Computed values

compound, functional, remark, surface exchange barrier [eV]
single Ru adatom on the Cu(111) surface alloy with 25 at.% Co in the outermost layer, PBEsol, not checked against measurements; a lower site may have been missed; the added element's arrangement is assumed, 1.226